First-principles data

[harmonic transition-state theory on optB88-vdW//rev-vdW-DF2] elementary step N₂H₄* ⟶ NH₂NH* + H* on a Ru(101̄5) surface precovered with 2,3-dimethylbutadiene at 1.2 nm⁻², 1.69 nm² cell, dmbd: 2,3-dimethylbutadiene (remark: the same calculation in rev-vdW-DF2 missed its lab check on clean surfaces' barriers): log10(k_f/s⁻¹) at 200 °C = 8.3, log10(k_f/s⁻¹) at 300 °C = 9.2, log10(k_f/s⁻¹) at 400 °C = 9.8, log10 k_b (s⁻¹ per site, unit coverages) at 300 °C = 3.9
[harmonic transition-state theory on rev-vdW-DF2] breakdown of CHCCCHCO already adsorbed on rhodium (100) into CHCCCH* and CO* (remark: this method missed its lab check on barriers): log10(k_f/s⁻¹) at 200 °C = 7.9, log10(k_f/s⁻¹) at 300 °C = 9.0, log10(k_f/s⁻¹) at 400 °C = 9.7, log10 k_b (s⁻¹ per site, unit coverages) at 300 °C = 0.2
[harmonic transition-state theory on optB88-vdW//rev-vdW-DF2] reaction of adsorbed BH₃ with adsorbed Cl to give adsorbed BH₂ and adsorbed HCl on Ir(111) pre-covered with 7.8 Cl atoms per nm², surface cell area 1.03 nm² (remark: the same calculation in rev-vdW-DF2 missed its lab check on clean surfaces' barriers; the layer rearranges into a higher form than its reference, and a lower one may exist; the search may have missed a lower arrangement of the layer; further bonds break past the saddle): log10(k_f/s⁻¹) at 200 °C, per site at unit coverages = 3.6, log10(k_f/s⁻¹) at 300 °C, per site at unit coverages = 5.2, log10(k_f/s⁻¹) at 400 °C, per site at unit coverages = 6.4